First-principles data

Formula  Space group  Functional  Result
Rb<sub>7</sub>Au<sub>3</sub>O<sub>2</sub>  I4/mmm  DFT (r2SCAN)  distance between the nearest rubidium and oxygen atoms 2.65 Å; distance between the nearest rubidium and gold atoms 3.53 Å
Ca<sub>2</sub>RhPt<sub>3</sub>Al<sub>4</sub>  P-4m2  DFT (r2SCAN)  distance between the nearest platinum and aluminum atoms 2.47 Å; distance between the nearest rhodium and aluminum atoms 2.47 Å; distance between the nearest calcium and aluminum atoms 3.24 Å